MgHfO3 [R-3], (0001) surface
functional: the study of adsorption in HSE06+D4 (starting from r²SCAN's structures)
HSE06+D4 adsorption energy of fluorine: 2.055 eV